DFT results

According to MS2, a neutral Ge vacancy in Ti4GeSi (P4/mcc) (24-atom cell, from the pure elements) (remark: doubtful: it includes the strain energy of another functional's geometry) has a formation energy of 3.05 eV.
At the HISS level, the (110) surface of Ti3FeRh2 (P4/mmm) (4.1 Å film) (remark: doubtful) shows a density of states within about 0.2 eV of the Fermi level of 0.566 states/eV per atom.
At the DFT (r2SCAN) level, CuCo2NbTi (#26) shows a mean distance from Nb to its 6 nearest neighbours of 2.498 Å.
At the WC level, the (11-20) surface plane of BiBa2I (#166) (12.6 Å slab) shows an ionization energy of 3.26 eV.
At the DFT (PBEsol) level, a neutral O interstitial in CdFe2O4 (I41/amd) (28-atom cell, from the pure elements) shows a formation energy of 1.27 eV.
According to DFT (PBEsol), a Ga_Al center in Cu2Sb-type manganese aluminum germanide (#129) (1 in every 8 substituted) has a density of states within about 0.4 eV of the Fermi level of 0.552 states/eV per atom, a spin polarisation near the Fermi level of -40.50 %, a net spin moment of the cell of 14.09 μB and a largest spin moment on one atom of 1.773 μB.
According to DFT (r2SCAN), NiSrF4 (#36) (remark: not the ground state) has a net magnetic moment of 0.33 μB/atom.
According to DFT (r2SCAN), Co3Si (#63) has a lattice constant a of 6.197 Å, a lattice constant b of 7.351 Å, a lattice constant c of 3.682 Å, a density of 8.113 g/cm³, a mean distance to the nearest neighbour of 2.320 Å and a shortest distance between two atoms of 2.304 Å.
According to DFT (PBEsol), a Mn_Ag center (next to 7 Ag and 3 Te) in Ag3RbTe2 (#2) (1 in every 18 substituted) (remark: doubtful: the moment doesn't fit the electron count, so bands are partly filled on this k-mesh) has a net spin moment of the cell of 4.25 μB and a largest spin moment on one atom of 3.815 μB.
According to hybrid DFT (HSE06), Sn2BaRb2Se4 (#12) has a theoretical widest gap near the Fermi level of 1.177 eV and a theoretical gap between filled and empty levels of 1.177 eV.
At the r2SCAN+SOC level, Pt substituting for Nb (next to 2 Au and 12 Nb) in Nb3Au2 (I4/mmm) (1 in 15) shows a substitution energy of 0.02 eV.
According to SevenNet-0+D3(BJ) (machine-learned potential), Pd substituting for Ga in ZnGa2O4 (I41/amd) (1 in 8) has a substitution energy of 4.49 eV.
At the optB88-vdW level, a Sn_i^0 center in Sn3CdPb2S6 (#2) (36-atom simulation cell, with respect to the elemental phases) (remark: doubtful: it includes the strain energy of another functional's geometry) shows a formation energy of 4.07 eV.
At the rVV10 level, the (110) surface plane of Al2Au2U (#67) (4.3 Å slab) (remark: not the ground state) shows a net magnetic moment of 0.62 μB/atom.
According to DFT (PBEsol), AgBS2 (#122) has a static dielectric constant of 9.9.
According to DFT (r2SCAN), the (010) surface plane of LiO3 (lithium ozonide) (#44) (12.4 Å slab) has a surface energy of 0.55 J/m2.